At the r2SCAN+rVV10 level, IrPdNiSi6 in Imm2 shows a DOS near EF (about ±0.2 eV) of 0.162 states/eV per atom.